Computed values

SrCuSeF (P4/nmm, tetragonal), V_Se center | r2SCAN with HSE06 band edges | number of unpaired spins in charge state +2 0.00 | number of unpaired spins in charge state 0 0.00 | number of unpaired spins in charge state -1 1
Sb2Te2S (Pnma), (010) surface, ending in Sb2Te2S over Sb2Te2S, from the bulk band edges | r2SCAN+rVV10 | ionization potential (IP) 4.66 eV
(001)-oriented ThSiSe surface (I4/mmm, tetragonal), outermost layer Se, subsurface Th | DFT (r2SCAN) | E_vac − E_F 4.60 eV
m-ZrO2, La_Zr–Nb_Zr center | hybrid DFT (HSE06) (remark: shallow levels aren't counted) | lowest stable net charge -2 e